Calculated properties

When the surface reaction between Zn(C2H5)* and PtF6* giving Zn(C2H5)F* and PtF5* on platinum (111) is calculated with optB88-vdW//rev-vdW-DF2 (remark: the same calculation in rev-vdW-DF2 missed its lab check; the path may rise further; a lower minimum lies just before the saddle; only an estimate, as no saddle converged; further bonds break past the saddle; the top lies below the separated reactants or products), the barrier height from the separately adsorbed reactants is -0.29 eV.
When a surface In atom (bonded to 5 O, and to Cl of the adsorbate; 1.3 Å below the adsorbate-free surface's top heavy atom) beside reacted HCl (split into Cl (on In) and H (on O)) on (111) facet of In2O3 in the bixbyite structure, hydroxylated to 3.4 bridging OH per nm² (surface coverage 0.56 nm⁻²) is calculated with r²SCAN+rVV10 (remark: other products may be lower), the d_min(In–O) is 2.09 angstrom, the longest In-O bond distance is 2.29 angstrom and the d(In–Cl_ads) is 2.67 angstrom.
When the reaction O-H* + O-Ni(acac)* → (O)2Ni* + Hacac (later ligand exchange; following O-H* + Ni(acac)2 → O-Ni(acac)* + Hacac; the grafted Ni is bonded to one O, one OH and one Si of the surface) on amorphous SiO2 surface bearing 4.1 OH groups per nm² (1.45 nm² simulation cell) is calculated with RPBE//r²SCAN+rVV10 (remark: not checked against measurements; a second program differs on some of this step's energies; a structure isn't fully relaxed; one patch of a glass that a learned potential made), the reaction energy to the adsorbed products, before desorption is 0.67 eV.
We ran DFT (PBEsol) on copper on the tin site in rutile SnO2 (q = -1, 2 unpaired spins) and found that its distance between Cu and its 6 nearest O neighbours is 2.03 angstrom and its force constant k of the Cu–O stretch (6 nearest O atoms) is 2.7 eV/Å².
We ran r²SCAN+rVV10 on the etch step (*Si)2(*SiBr)SiBr + H2O(g) → (*Si)2(*SiBr)Si(OH) + HBr(g) (H2O replacing Br) on Si(100)-2×1 with the dangling bond of every dimer atom saturated by one Br (lateral cell size: 1.18 nm²) (remark: this method missed its lab check on barriers; a higher saddle may lie on the way; the saddle covers only a later part of the step; the saddle may be that of another motion) and found that its Ea (from the adsorbed state) is 0.81 eV, its energy of the transition state with respect to the infinitely separated reactants is 0.50 eV and its largest forward energy span between any two states of the reaction profile, including desorption is 0.81 eV.
When H at an interstitial site in amorphous In-Al-Zn oxide (In:Al:Zn = 3:1:2 at. ratio) (number of atoms: 154, sample index: 1) is calculated with DFT (r2SCAN) (remark: a learned potential made the glass; not checked against measurements), the arithmetic mean of the energies at all O sites, relative to the lowest-energy form found, at charge +1 is 0.83 eV and the spread (standard deviation) of the site energies over all O sites, charge state +1 is 0.36 eV.
We ran r²SCAN on HSE06 geometries on a defect pair of calcium on the hafnium site and tin on the hafnium site in monoclinic HfO2 in P21/c, No. 14 (charge -1, spin 1/2, about C1 symmetry, nucleus: Ca with 7 O at 2.19 to 2.44 Å, part of the defect, 2.44 Å from the atom with the most spin) (remark: this charge is never the stable one; the isotropic part lacks core polarization) and found that its isotropic ⁴³Ca hyperfine coupling a is -6.20 MHz and its anisotropic ⁴³Ca hyperfine constant b (A∥ = a + 2b) is -1.58 MHz.
When gaseous F3NO (name: trifluoramine oxide) is calculated with G0W0@ωB97X-D3(BJ)//ωB97X-D3(BJ), the BE of occupied level 1 (levels counted from the highest, degeneracies grouped) is 14.4 eV, the BE of occupied level 2 (levels counted from the highest, degeneracies grouped) is 16.3 eV and the BE of occupied level 3 (levels counted from the highest, degeneracies grouped) is 17.7 eV.
When a substrate-free GeO2 film (tetragonal rutile, P42/mnm) with (110) orientation and 6 layers of cations (2-by-1 cell, both faces clean) is calculated with r²SCAN on r²SCAN+rVV10 geometries (remark: not checked against measurements), the specific surface energy (mean of both faces) is 1.19 J/m^2, the relative energy E_rel (bulk P42/mnm rutile = 0) is 221.0 meV per cation and the magnitude of the vacuum-level step across the film is 0.00 eV.
When Bi on Ge's site next to interstitial H in diamond-cubic Ge in Fd-3m (at the measured lattice, charge 0, atom: Ge with 1 H at 1.59 Å, 3 Ge at 2.42 Å and 1 Bi at 3.02 Å, 1.6 Å from the defect) is calculated with HSE06 ΔSCF on r²SCAN geometries (remark: such values missed their lab check; one k-point can split like atoms by about 0.3 eV), the Ge 2p binding energy shift with respect to the pristine bulk is -0.19 eV.
When the oxidative addition reaction Rh(CH2CHCH2)(CO)2 + N2H4 → Rh(CH2CHCH2)(NH2)2(CO)2 in the gas phase is calculated with transition-state theory with Eckart tunneling on ωB97M-V//ωB97X-D3(BJ) (remark: this method missed its lab check on rates; spin-contaminated; may be far slower at low pressure), the log10 of the high-pressure-limit rate constant (cm³ molecule⁻¹ s⁻¹) at 100 °C is -43.8, the log10 of the high-pressure-limit rate constant (cm³ molecule⁻¹ s⁻¹) at 200 °C is -37.6, the log10 of the high-pressure-limit rate constant (cm³ molecule⁻¹ s⁻¹) at 300 °C is -33.5 and the log10 of the high-pressure-limit rate constant (cm³ molecule⁻¹ s⁻¹) at 400 °C is -30.5.
We ran PBEsol on HSE06 geometries on Mg on Ti's site next to N on O's site in anatase TiO2 in I41/amd (charge 0, spin 1/2, about Cs symmetry, nucleus: Ti with 5 O at 1.77 to 2.06 Å and 1 N at 2.02 Å, 2.02 Å from the atom with the most spin) (remark: the sign means little, as η is near 1) and found that its nuclear quadrupole coupling constant CQ of ⁴⁷Ti is 37.7 MHz.